Simulation summary

Task: estimate the AM05 result for Cs2GeBr4ClI in I4mm (remark: doubtful: it includes the strain energy of another functional's geometry).
Answer: energy relative to the composition-weighted average of Cs2GeCl5I and Cs2GeBr5I in their I4mm forms 1.395 meV atom⁻¹